RbK2LaBr6 [R3, rhombohedral], biaxially strained by -1% in the (0001) plane by r²SCAN → strain perpendicular to the (0001) plane 1.456 %